First-principles data

With r2SCAN + T-matrix and Boltzmann transport, we obtain for Ir incorporated on the C sublattice in 4H-silicon carbide [P63mc] (4H, C(k) site, q = -1, off-center Ir, no phonon-carrier scattering, n_def = 1×10²⁰ cm⁻³) (remark: this method missed its lab check on dopants that give free carriers; the defect's scattering is probably a little low) a κ_lat perpendicular to c at 300 K of 116 W/m-K and a κ_ph(300 K) along c of 105 W/m-K.